Calculated properties

The H_i–Sn_Hf center in monoclinic HfO2 (total magnetic moment 1 μB for q = 0 and 0 μB for q = -1, metastable configuration at q = -1) was studied in DD-r2SCAN (remark: one charge is never the lowest (negative U); such values missed their lab check), where its full width at half maximum of the emission band at 0 K for electron capture at charge 0 equals 0.57 eV.